First-principles data

compound, space group, case, theory, result
As2LaRu2, I4/mmm, "(100)-oriented surface, 4.2 Å thick layer", PBE, mean density of states in a window of roughly ±0.2 eV centred on E_F 0.937 states/eV per atom
AuCd, -, "(11-20) surface slab, about 8 Å thick, with lithium in place of the outermost cadmium", PBE+D4, WF 3.78 eV